Computed values

Task: estimate the transition-state theory on HSE06-D3(BJ)//r2SCAN+rVV10 with a CCSD(T) cluster correction result for the etch step (*Si)2(*SiH)Si(NH2) + HF(g) → (*Si)2(*SiH)SiF + NH3(g) (HF replacing NH2) on Si(100)-(2×1) surface with one NH2 and one H per dimer (all NH2 on the same side of the dimer row) (A_cell = 1.18 nm²) (remark: r2SCAN+rVV10 missed its lab check on barriers).
Answer: log10 reaction rate (s⁻¹ per free site, from gas, 1 Torr, 25 °C) 2.8, log10 reaction rate (s⁻¹ per free site, from gas, 1 Torr, 250 °C) 2.5, log10 reaction rate (s⁻¹ per free site, from gas, 1 Torr, 600 °C) 2.3, log10 of the forward rate constant (s⁻¹) at 25 °C, starting from the adsorbed reactant 3.1, log10 of the forward rate constant (s⁻¹) at 250 °C, starting from the adsorbed reactant 7.1 and log10 of the forward rate constant (s⁻¹) at 600 °C, starting from the adsorbed reactant 9.2

Task: estimate the transition-state theory on rev-vdW-DF2//r2SCAN+rVV10 result for the etch step (*O)2TiF2 + HF(g) → (*O)TiF3 + *OH (HF breaking the Ti-O back bond; once the site has reacted with 1 HF; Ti in place of the reacting Si atom; the site also has a dative bond to *OH) on α-cristobalite SiO2(101) with 4.9 single silanols per nm² (1.63 nm² cell) (remark: r2SCAN+rVV10 missed its lab check on barriers).
Answer: log10 reaction rate (s⁻¹ per free site, from gas, 1 Torr, 250 °C) 3.4, log10 reaction rate (s⁻¹ per free site, from gas, 1 Torr, 600 °C) 3.0, log10 of the forward rate constant (s⁻¹) at 25 °C, starting from the adsorbed reactant 4.1, log10 of the forward rate constant (s⁻¹) at 250 °C, starting from the adsorbed reactant 7.7 and log10 of the forward rate constant (s⁻¹) at 600 °C, starting from the adsorbed reactant 9.7